- CaCrNbO5 (C2/c): DFT-r2SCAN maximum atom-resolved spin moment 2.730 μ_B
- zinc-blende cadmium telluride (#216), under uniaxial strain of +2.4% in the [001] direction: Stillinger-Weber (force field) energy relative to the unstrained structure 1.987 meV/atom, uniaxial stress (tension positive) 0.779 GPa
- boron phosphate (#154), under an applied pressure of 15 GPa: PBE0 theoretical band gap 10.6 eV
- ordered Cd0.75Zn0.25S (#215), [001]–[110] shear strain: +3%: DFT-PBEsol (remark: doubtful) average ε∞ 6.375
- ordered Hf0.25Ti0.75Si (#31), Pmn21-ordered, unlike-pair fraction 20%: DFT-PBE electronic density of states near the Fermi level (within about 0.4 eV) 0.395 states/eV per atom, total energy with respect to the P21/m configuration with 30% unlike-atom pairs -6.434 meV/atom
- ordered Ga0.875Al0.125N (#156), biaxial ε∥ = +1%, (0001) plane: GFN1-xTB (tight binding) energy relative to the unstrained structure 1.697 meV/atom, average in-plane normal stress (+ tensile, − compressive) 2.056 GPa
- In3GaPSb2As (#25): DFT-r2SCAN volume 29 Å^3/atom
- lithium thioindate (#156): r2SCAN+D3(BJ) formation energy from the elements -1.1 eV/atom